Calculated properties

Within harmonic transition-state theory on RPBE//rev-vdW-DF2, the reaction Ir(C2H4)2(Cp)* → Ir(cyclo[CCHCHCHCH])(C2H4)2* + H* on Ir(211) precovered with 1.6 (Cp) per nm² (in-plane cell area 1.82 nm²) (remark: may be too fast, as any rise to the separated fragments isn't counted) is found to have a log10 of the reactive uptake coefficient at 300 °C, excluding site blocking by the layer of -16.7. Within harmonic transition-state theory on r2SCAN+rVV10//rev-vdW-DF2, the reaction Ru(C6H6)(tmm)* → Ru(CH2C(CH)CH2)(C6H6)* + H* on Ru(0001) precovered with 7.5 CO per nm² (1.59 nm² cell, tmm: trimethylenemethane) (remark: the same calculation in rev-vdW-DF2 missed its lab check on clean surfaces' barriers; any barrier to entering the layer is left out; may be too fast, as any rise to the separated fragments isn't counted) is found to have a log10 of the reactive uptake coefficient at 300 °C, excluding site blocking by the layer of 0.0. Within harmonic transition-state theory on rev-vdW-DF2, the surface reaction Al(CH3)3(ads) → Al(CH3)2(ads) + CH3(ads) on (CH3)3CN-covered Mo(321) (3.0 (CH3)3CN per nm²) (in-plane cell area 1.67 nm²) (remark: this method missed its lab check on clean surfaces' barriers; the layer has a lower arrangement that the search missed; the layer rearranges into a higher form than its reference, and a lower one may exist; the search may have missed a lower arrangement of the layer; may be too fast, as any rise to the separated fragments isn't counted) is found to have a log10 of the reactive uptake coefficient at 300 °C, excluding site blocking by the layer of -0.1. Within harmonic transition-state theory on optB88-vdW//rev-vdW-DF2, the reaction Si2H6* → SiH3SiH2* + H* on Rh(211) precovered with 5.6 Cl per nm² (1.07 nm² cell) (remark: the same calculation in rev-vdW-DF2 missed its lab check on clean surfaces' barriers; the saddle has no imaginary mode on a rigid slab; the saddle is mainly another motion than the bond's breaking) is found to have a log10 of the reactive uptake coefficient at 300 °C, excluding site blocking by the layer of -0.7.